{"formula": "CdMgI4", "case": "nanosheet", "xc": "DFT (LDA)", "ionization potential [eV]": 6.43}
{"formula": "GeTi2O6", "sg": "C2", "case": "(0 0 1)-oriented surface, slab thickness = 17.8 Å", "xc": "DFT (PBE)", "ionization potential [eV]": 7.00}
{"formula": "InScN2", "sg": "P4/mmm", "case": "(1 1 0)-oriented surface, slab thickness = 9.1 Å", "xc": "DFT (r2SCAN)", "ionization potential [eV]": 3.88}
{"formula": "AlScN2", "sg": "P3m1", "case": "(11-20)-oriented surface, slab thickness = 10.0 Å", "xc": "DFT (PBE)", "ionization potential [eV]": 4.07}
{"formula": "Al2YInN4", "sg": "P3m1", "case": "(11-20)-oriented surface, slab thickness = 5.1 Å", "xc": "DFT (PBE)", "ionization potential [eV]": 4.16}
{"formula": "2H-WTe2", "sg": "P63/mmc", "case": "nanosheet, 1 ML", "xc": "optB88-vdW", "ionization potential [eV]": 4.85}
{"formula": "Ta2O5", "sg": "Pmmn", "case": "(0 1 0)-oriented surface, slab thickness = 6.5 Å", "xc": "HSE06@PBE", "ionization potential [eV]": 6.82}
{"formula": "hexagonal GeO2", "case": "(0001)-oriented surface, slab thickness = 7.6 Å", "xc": "DFT (r2SCAN)", "ionization potential [eV]": 8.60}
{"formula": "Hf6S10TeSe", "case": "nanosheet", "xc": "DFT (PBEsol)", "remark": "doubtful", "ionization potential [eV]": 5.79}
{"formula": "HfNbO4", "sg": "Pmmn", "case": "(100) surface, 7.1 Å film", "xc": "r2SCAN+SOC", "ionization potential [eV]": 3.20}
{"formula": "Mo2Se3Te", "case": "nanosheet", "xc": "RPBE", "ionization potential [eV]": 5.05}
{"formula": "NaInSeTe", "sg": "C2/m", "case": "(100) surface, 8.0 Å film", "xc": "HSE06@PBE", "ionization potential [eV]": 6.29}
{"formula": "Li6SbAs", "sg": "R-3m", "case": "(10-10)-oriented surface, slab thickness = 6.5 Å", "xc": "HSE06@PBE", "ionization potential [eV]": 3.68}
{"formula": "ZnCd2S2Se", "sg": "I-4m2", "case": "(1 0 0)-oriented surface, slab thickness = 8.1 Å", "xc": "DFT (PBEsol)", "ionization potential [eV]": 5.71}
{"formula": "AlGaInN3", "sg": "Cm", "case": "(0 1 0)-oriented surface, slab thickness = 8.1 Å", "xc": "HSE06@PBE", "ionization potential [eV]": 6.26}
{"formula": "CrAlO2Cl2", "sg": "Pmm2", "case": "sheet, 1 layer", "xc": "DFT (r2SCAN)", "remark": "doubtful", "ionization potential [eV]": 6.60}
{"formula": "ZrHfSe4", "case": "nanosheet", "xc": "HSE06@PBE", "ionization potential [eV]": 5.91}
{"formula": "Zn3SO2", "sg": "Cmc21", "case": "(1 1 0)-oriented surface, slab thickness = 5.1 Å", "xc": "HSE06@PBE", "ionization potential [eV]": 7.38}
{"formula": "AlInN2", "sg": "I-42d", "case": "(1 1 0)-oriented surface, slab thickness = 8.4 Å", "xc": "DFT (PBE)", "ionization potential [eV]": 5.21}
{"formula": "Ba2CdAs2", "sg": "Cmc21", "case": "(100) surface, 9.1 Å film", "xc": "HSE06@PBE", "ionization potential [eV]": 3.77}
{"formula": "GaScN2", "sg": "P3m1", "case": "(11-20)-oriented surface, slab thickness = 5.1 Å", "xc": "DFT (LDA)", "ionization potential [eV]": 4.72}
{"formula": "Pb2SSe", "sg": "R-3m", "case": "(11-20)-oriented surface, slab thickness = 4.3 Å", "xc": "DFT (LDA)", "ionization potential [eV]": 5.06}
{"formula": "As2Sb2Br5ClI6", "case": "nanosheet", "xc": "MS2", "remark": "doubtful", "ionization potential [eV]": 6.88}
{"formula": "NiMgF4", "sg": "Cmmm", "case": "(1 0 0)-oriented surface, slab thickness = 9.9 Å", "xc": "DFT (PBEsol)", "ionization potential [eV]": 7.25}
{"formula": "SnGeSi4", "sg": "Imm2", "case": "(0 1 0)-oriented surface, hydrogen-terminated film, 8.1 Å thick", "xc": "hybrid DFT (HSE06)", "ionization potential [eV]": 4.90}
{"formula": "AgPS3", "sg": "C2/m", "case": "(0 1 0)-oriented surface, slab thickness = 13.5 Å", "xc": "HSE06@PBE", "ionization potential [eV]": 6.18}
{"formula": "wurtzite InAs", "sg": "P63mc", "case": "(10-10)-oriented surface, slab thickness = 15.1 Å", "xc": "hybrid DFT (HSE06)", "ionization potential [eV]": 5.21, "experiment": "InAs (F-43m): ionisation energy = 5.3 eV (photoemission threshold)"}
{"formula": "Ga2O3", "sg": "R-3", "case": "(11-20) surface, 10.2 Å film", "xc": "RPBE", "ionization potential [eV]": 7.44}
{"formula": "ZrO2", "sg": "P42/nmc", "case": "(1 0 0)-oriented surface, slab thickness = 5.4 Å", "xc": "DFT (PBEsol)", "ionization potential [eV]": 4.76}
{"formula": "wurtzite SiGe", "case": "(10-10)-oriented surface, hydrogen-terminated film, 6.8 Å thick", "xc": "DFT (PBEsol)", "ionization potential [eV]": 4.53}
{"formula": "BiScSSeTe", "case": "nanosheet", "xc": "DFT (LDA)", "remark": "doubtful", "ionization potential [eV]": 5.69}
{"formula": "B2Te5", "sg": "I4/m", "case": "(1 0 0)-oriented surface, slab thickness = 8.0 Å", "xc": "PBE+D3(BJ)", "ionization potential [eV]": 4.85}